Simulation summary

| Crystal | System | Method | Remark | Adlayer thickness from the outermost atom of the uncoated surface to that of the adsorbates, disregarding hydrogen [angstrom] |
|---|---|---|---|---|
| bare Au(111) | ordered monolayer of the thiol C8H18S (R-SH → RS* + ½ H2, R = octyl), 4.58 molecules per nm², 1 per cell | rev-vdW-DF2 | this kind of calculation missed its lab check; without the metal adatoms that real thiolates bind; without the herringbone reconstruction | 10.4 |
| bare Cu(111) substrate | ordered monolayer of the thiol C6HF5S (R-SH → RS* + ½ H2, R = pentafluorophenyl), 3.04 molecules per nm², 1 per cell | rev-vdW-DF2 | this kind of calculation missed its lab check; without the metal adatoms that real thiolates bind | 5.8 |
| bare Mo(110) substrate | ordered monolayer of the carboxylic acid C3H6O2 (R-COOH → RCOO* + ½ H2, R = ethyl), 3.58 molecules per nm², 1 per cell | rev-vdW-DF2 | this kind of calculation missed its lab check; a carboxylate has bent over, and binds through its carbon too | 3.6 |
| unfunctionalized Cu2O(111) | ordered monolayer of the alcohol C10H5F17O (R-OH → RO* + H*, R = 1H,1H,2H,2H-perfluorodecyl, H* on a surface anion), 1.61 molecules per nm², 1 per cell | rev-vdW-DF2 | this kind of calculation missed its lab check; a non-stoichiometric surface may be more stable; protons moved, so the layer isn't quite the equation's product; includes a rearrangement of the surface; the reference surface relaxed to a lower form | 7.1 |
| bare monoclinic HfO2(-111) | ordered monolayer of the phosphonic acid C11H26NO3P (R-PO(OH)2 → RPO3H* + H*, R = 11-aminoundecyl, H* on a surface anion), 2.29 molecules per nm², 1 per cell | rev-vdW-DF2 | this kind of calculation missed its lab check; protons moved, so the layer isn't quite the equation's product | 8.3 |
| bare Rh(111) substrate | ordered monolayer of the thiol C4H10S (R-SH → RS* + ½ H2, R = butyl), 4.6 molecules per nm², 2 per cell | rev-vdW-DF2 | this kind of calculation missed its lab check | 6.1 |
| α-quartz SiO2(0001) with 9.7 geminal silanols per nm² | ordered monolayer of the silanetriol C6H7F9O3Si (O-H* + R-Si(OH)3 → O-Si(OH)2R* + H2O, R = 1H,1H,2H,2H-perfluorohexyl), 2.44 molecules per nm², 1 per cell | rev-vdW-DF2 | this kind of calculation missed its lab check; the silanes aren't cross-linked | 6.9 |
| anatase-type TiO2 with a clean exposed (101) plane | ordered monolayer of the carboxylic acid C11H5F17O2 (R-COOH → RCOO* + H*, R = 1H,1H,2H,2H-perfluorodecyl, H* on a surface anion), 3.45 molecules per nm², 2 per cell | rev-vdW-DF2 | this kind of calculation missed its lab check | 14.2 |
| hydroxylated α-Al2O3(0001), with 15.3 bridging OH per nm² | ordered monolayer of the silanetriol C11H26O4Si (O-H* + R-Si(OH)3 → O-Si(OH)2R* + H2O, R = 11-hydroxyundecyl), 3.41 molecules per nm², 2 per cell | rev-vdW-DF2 | this kind of calculation missed its lab check; the silanes aren't cross-linked | 12.4 |
| bare Ag(111) substrate | ordered monolayer of the phosphonic acid C4H11O3P (R-PO(OH)2 → RPO3H* + ½ H2, R = butyl), 3.47 molecules per nm², 1 per cell | rev-vdW-DF2 | this kind of calculation missed its lab check | 5.8 |
| bare W(110) substrate | ordered monolayer of the phosphonic acid C10H6F17O3P (R-PO(OH)2 → RPO3* + H2, R = 1H,1H,2H,2H-perfluorodecyl), 2.36 molecules per nm², 1 per cell | rev-vdW-DF2 | this kind of calculation missed its lab check | 11.6 |
| bare Ir(111) substrate | ordered monolayer of the thiol C4H10S (R-SH → RS* + ½ H2, R = butyl), 4.49 molecules per nm², 2 per cell | rev-vdW-DF2 | this kind of calculation missed its lab check | 6.0 |
| pristine m-WO3(001) | ordered monolayer of the phosphonic acid C12H27O3P (R-PO(OH)2 → RPO3H* + H*, R = dodecyl, H* on a surface anion), 3.69 molecules per nm², 2 per cell | rev-vdW-DF2 | this kind of calculation missed its lab check; protons moved, so the layer isn't quite the equation's product | 12.0 |
| (111) face of Si with one Si–H bond per top-layer atom | ordered monolayer of the alkyne C6H10 (Si-H* + R-C≡CH → Si-CH=CHR*, R = butyl), 5.21 molecules per nm², 2 per cell | rev-vdW-DF2 | this kind of calculation missed its lab check | 6.7 |
| bare Ru(0001) | ordered monolayer of the sulfonic acid C4H10O3S (R-SO3H → RSO3* + ½ H2, R = butyl), 3.97 molecules per nm², 1 per cell | rev-vdW-DF2 | this kind of calculation missed its lab check | 6.8 |
| pristine m-ZrO2(-111) | ordered monolayer of the thiol C4H10S (R-SH → RS* + H*, R = butyl, H* on a surface anion), 2.25 molecules per nm², 1 per cell | rev-vdW-DF2 | this kind of calculation missed its lab check | 2.9 |